Simulation summary

Crystal; Space group; Case; Functional; Result
SnSc2Te4; No. 166; -; DFT (LDA); volume 28.9 Å³/atom
NbAlMo; No. 156; -; DFT-PBEsol; "density 7.449 g/cm³; mean distance to the nearest neighbour 2.712 Å; lattice constant a 4.505 Å; lattice constant c 2.738 Å; mean distance from the Al site to its 8 nearest neighbours 2.777 Å"
CoCuSi2; No. 26; +2.25% biaxial strain in the (001) plane; PET-OMAD-S (machine-learned potential); "energy relative to the unstrained cell 7.578 meV/atom; mean in-plane stress, positive in tension 4.290 GPa"
InAl2N3; No. 36; -; DFT-PBE; static permittivity 10.5